DFT results

Q: What does SevenNet-l3i5 (machine-learned potential) give for the Heusler VMn2Al(110) surface (space group Fm-3m) (4.1-Å-thick slab)?
A: The surface energy is 2.18 J/m².

Q: What does PBE give for the Na4AgCl5(100) surface (space group Immm) (4.0-Å-thick slab)?
A: The surface energy is 0.18 J/m².

Q: What does PBE give for the C40 NbSi2(0001) surface (8.8-Å-thick slab) (remark: doubtful: it includes the strain energy of another functional's geometry)?
A: The surface energy is 2.21 J/m².

Q: What does SevenNet-l3i5 (machine-learned potential) give for the rock-salt GdN(001) surface (10.0-Å-thick slab)?
A: The surface energy is 0.79 J/m².

Task: estimate the r²SCAN+D4 result for the ZnSb2(001) surface (space group Pa-3) (13.1-Å-thick slab).
Answer: surface energy 0.42 J/m²

Task: estimate the PBEsol result for the ScIn3C3(11-20) surface (space group P-6m2) (7.6-Å-thick slab).
Answer: surface energy -0.16 J/m²

Task: estimate the PBE result for the TiW2(100) surface (space group Fmmm) (7.9-Å-thick slab).
Answer: surface energy 3.03 J/m²

Task: estimate the MACE-MPA-0 (machine-learned potential) result for the (010) surface of TiCoSi (space group Pnma) (5.5 Å film).
Answer: surface energy 2.65 J/m²